At the r²SCAN+rVV10 level, the lanthanum aluminum telluride LaAl3Te6 (P-1) shows a density of 4.94 g/cc, an energy relative to the most stable decomposition products of 5 meV per atom and an atomisation energy per atom of 3.91 eV per atom.

At the diffusion Monte Carlo on cohesion (with LDA's fixed nodes, against r²SCAN+rVV10) level, Be4As2Te (P42/nmc) shows a cohesive energy correction ΔE_coh from diffusion quantum Monte Carlo of -0.34 eV per atom.

According to r²SCAN, intermetallic TaRe2Al (Fm-3m) has an elastic shear modulus of 109 GPa and an elastic modulus of 287 GPa.

According to r²SCAN+rVV10, the lithium copper telluride Li3CuTe2 (P-4m2) has a theoretical band gap of 2.04 eV.

According to r²SCAN, a (111)-oriented surface of B2 CoTi has a surface formation energy of 2.71 J/m2.

According to r²SCAN, V5B6 (Cmmm) has a ΔEf of -0.89 eV per atom.

According to r²SCAN, the strontium zinc sulfide SrZnS2 (C2/c) has a theoretical smallest valence-to-conduction band separation at the same k-point of 3.29 eV.

According to r²SCAN, the neodymium titanium antimonide NdTi5Sb (P2_1/m) (remark: 4f moments left out) has a maximum local magnetic moment of 1.15 Bohr magnetons, a magnetisation μ0M of 0.02 T and an abs(P(EF)) of 10 %.

At the r²SCAN level, Sc2MoGa (Fm-3m) shows a V/N of 18.3 Å³ per atom.

According to r²SCAN, intermetallic Ti2VAl (P4/mmm) has a density of 4.49 g/cc, an atomisation energy per atom of 4.67 eV per atom and a density of states at the Fermi level of 0.548 per eV per atom.

At the r²SCAN level, the gallium zirconium oxide GaZrO4 (I4/mcm) shows a density of 5.80 g/cc, an energy relative to the most stable decomposition products of 323 meV per atom, an atomisation energy per atom of 5.74 eV per atom and a density of states at the Fermi level of 0.46 per eV per atom.

At the r²SCAN level, the manganese palladium silicide Mn3PdSi (P2_12_12_1) shows a ΔEf of -0.32 eV per atom.

According to r²SCAN+rVV10, zirconium difluoride (P6_3/mmc) has a V/N of 13.5 Å³ per atom.

At the DFT-LDA level, the vanadium platinum silicide VPtSi (Pnma) shows a V/N of 13.5 Å³ per atom.

According to r²SCAN+U, the rubidium iron gallium oxide Rb4Fe3GaO8 (Cc) has an elastic shear modulus of 28 GPa and an elastic modulus of 71 GPa.

According to r²SCAN+U, the copper vanadium fluoride CuVF4 (P2_1/c) has a density of 3.82 g/cc.